{"formula": "Pd5SnSe", "sg": "P4/mmm", "xc": "DFT (r2SCAN)", "G-modulus [GPa]": 29.1, "Young's modulus of elasticity [GPa]": 81.7, "Poisson's ratio ν": 0.40, "density [g/cc]": 10.4, "inverse volume compressibility [GPa]": 141, "AU": 1.2}
{"formula": "IrWSe4", "sg": "Cm, No. 8", "xc": "hybrid DFT (HSE06)", "size of the largest magnetic moment inside any tungsten atomic sphere [Bohr magnetons]": 0.52}
{"formula": "NbAu4", "sg": "I4/mmm, No. 139", "xc": "DFT (r2SCAN)", "ρ × λ (worst axis) [×10⁻¹⁶ Ω m²]": 13.8}
{"formula": "RnF4", "sg": "P21/c, No. 14", "xc": "r2SCAN+rVV10", "me* [m₀]": 2.50}
{"formula": "HfNi5", "sg": "Cmmm, No. 65", "xc": "DFT (r2SCAN)", "saturation magnetization [T]": 0.19, "electron spin polarisation at εF [%]": -55}
{"formula": "La2Mg4RuAg", "sg": "Amm2, No. 38", "xc": "DFT (r2SCAN)", "bulk modulus K [GPa]": 47}
{"formula": "Sc5CS5", "sg": "C2/m", "xc": "DFT (r2SCAN)", "ε1 at 633 nm": 9.2, "dielectric loss factor ε″ at 633 nm wavelength": 2.9}
{"formula": "Y2Ni3CuSn4", "sg": "P-4m2, No. 115", "xc": "DFT (r2SCAN)", "Im ε_inter at ħω = 3 eV": 13, "Im ε_inter at ħω = 5 eV": 9.2}
{"formula": "C16H21BrO", "sg": "P21, No. 4", "xc": "r2SCAN+rVV10", "avg. Bader vol. (C) [Å3]": 9.2, "avg. Bader vol. (H) [Å3]": 6.9, "avg. Bader vol. (O) [Å3]": 13.6, "avg. Bader vol. (Br) [Å3]": 36.2}
{"formula": "Rb2Cr2GeSe6", "sg": "C2/m, No. 12", "xc": "r2SCAN+rVV10", "Rb 4p electron count per atom (filled states)": 6.0, "normalized first moment of the occupied Rb 4p projected density of states about the VBM [eV]": -11.40, "Cr 3d electron count per atom (filled states)": 4.7, "normalized first moment of the occupied Cr 3d projected density of states about the VBM [eV]": -1.89, "Ge 4s electron count per atom (filled states)": 1.4, "normalized first moment of the occupied Ge 4s projected density of states about the VBM [eV]": -8.80}
{"formula": "Ti2TaZnC", "sg": "P4/mmm", "xc": "DFT (r2SCAN)", "G-modulus [GPa]": 98.2, "Young's modulus of elasticity [GPa]": 249, "Poisson's ratio ν": 0.27, "density [g/cc]": 8.07, "inverse volume compressibility [GPa]": 179, "AU": 0.50}
{"formula": "C20H22F6S2Sb", "sg": "P-1", "xc": "hybrid DFT (HSE06)", "calculated energy band gap [eV]": 1.2}
{"formula": "ZrCu2P2", "sg": "Cmcm, No. 63", "xc": "DFT (r2SCAN)", "V/N [Å^3/atom]": 14}
{"formula": "NiGa2Al6", "sg": "Immm, No. 71", "xc": "DFT (r2SCAN)", "Im ε_inter at ħω = 3 eV": 26, "Im ε_inter at ħω = 5 eV": 5.4}
{"formula": "PbS2", "sg": "Pa-3, No. 205", "xc": "hybrid DFT (HSE06)", "calculated energy band gap [eV]": 1.4}
{"formula": "BaLaBi2S6", "sg": "P21/c, No. 14", "xc": "r2SCAN+rVV10", "electric field gradient Vzz at Ba [×10²¹ V/m²]": 6.60, "EFG asymmetry parameter η at the Ba site": 0.44, "absolute value of the nuclear quadrupole coupling constant of barium [MHz]": 37.7, "highest Ba NQR frequency [MHz]": 19.4, "electric field gradient Vzz at La [×10²¹ V/m²]": 5.35, "EFG asymmetry parameter η at the La site": 0.88}
{"formula": "Ca3Sn4Te8", "sg": "C2/m, No. 12", "xc": "r2SCAN+rVV10", "avg. Bader vol. (Ca) [Å3]": 14.7, "avg. Bader vol. (Sn) [Å3]": 24.5, "avg. Bader vol. (Te) [Å3]": 44.2}
{"formula": "HfZn16", "sg": "Cmcm", "xc": "DFT (r2SCAN)", "Drude plasma frequency [eV]": 3.92, "root-mean-square Fermi velocity [×10⁵ m/s]": 6.24, "ρλ [×10⁻¹⁶ Ω m²]": 21.3, "min. plasma freq. [eV]": 3.37, "Drude plasma energy (maximum over directions) [eV]": 4.30, "resistivity–mean free path product along the best axis [×10⁻¹⁶ Ω m²]": 17.7}
{"formula": "Mg2Pt3Al2", "sg": "R-3m", "xc": "DFT (r2SCAN)", "width of the photon-energy range with hyperbolic dispersion [eV]": 0.00, "interband ε2 averaged over 800–2500 nm": 20}
{"formula": "BaAg5Ga7", "sg": "Imm2, No. 44", "xc": "DFT (r2SCAN)", "N_5d(EF) of Ba in states/(eV·Ba atom)": 0.38, "N_4d(EF) of Ag in states/(eV·Ag atom)": 0.049, "N_4s(EF) of Ga in states/(eV·Ga atom)": 0.074, "N_4p(EF) of Ga in states/(eV·Ga atom)": 0.25}
{"formula": "La5SnSi2", "sg": "I4/mcm, No. 140", "xc": "DFT (r2SCAN)", "G-modulus [GPa]": 23.9, "Young's modulus of elasticity [GPa]": 61.7, "Poisson's ratio ν": 0.29, "density [g/cc]": 5.93, "inverse volume compressibility [GPa]": 46.8, "AU": 0.40}
{"formula": "Y2Pd5Pt", "sg": "Pbam, No. 55", "xc": "DFT (r2SCAN)", "avg. Bader vol. (Y) [Å3]": 13.0, "avg. Bader vol. (Pd) [Å3]": 18.1, "avg. Bader vol. (Pt) [Å3]": 20.7}
{"formula": "CoMnO4", "sg": "P-1", "xc": "r2SCAN+U", "dNN(Co–O) [Å]": 1.82, "dNN(Mn–O) [Å]": 1.87}
{"formula": "FeCo2Ni", "sg": "I-4m2, No. 119", "xc": "DFT (r2SCAN)", "reflectance at 450 nm [%]": 57, "reflectance at 550 nm [%]": 62, "reflectance at 633 nm [%]": 63, "reflectance at 650 nm [%]": 63}